* YAG (Y3Al5O12) (space group Ia-3d), Ta on Y's site: DD-RSH-CAM (remark: spin-orbit coupling matters here, and is left out; less sure for a partly filled d or f shell; the host's gap may be too wide) transition level above valence band (+2/+1) 4.51 eV, transition level below conduction band (+2/+1) 3.58 eV, transition level above valence band (+1/0) 6.06 eV, transition level below conduction band (+1/0) 2.03 eV
* In-Ga-Zn oxide (amorphous, 5:1:3 metal atomic ratio), In atom (neighbours O at 2.06, 2.15, 2.18, 2.20 and 2.23 Å; nearest metal Zn at 2.95 Å; 3.83 Å from the defect) at interstitial H (charge +1; as a hydroxyl; nearest metals Zn at 2.3 Å, In at 2.6 Å, In at 2.7 Å, In at 2.8 Å and In at 2.9 Å): HSE06 on r²SCAN geometries (remark: such values missed their lab check, which had only other elements; a learned potential made the glass) quadrupole coupling C_Q of ¹¹⁵In 328 MHz, field-gradient asymmetry η 0.69
* Ti segregant at the N-terminated Rh(111)/TiN(111) coincidence interface, Γ = 1/1.00 atoms/nm², 16:13 interface supercell, twisted by 13.9°, TiN lattice strained -0.4% and -0.4%: GGA-PBEsol (remark: not checked against measurements; an idealized interface, with no sites tried inside the TiN) segregation energy from a substitutional site in bulk Rh (negative if bound) (most stable site) -1.46 eV
* gaseous MoCl2(OH)⁻, quintet, anion of: dichloro(hydroxo)molybdenum: ωB97M-V//ωB97X-D3(BJ) electronic energy of the triplet relative to the quintet 0.48 eV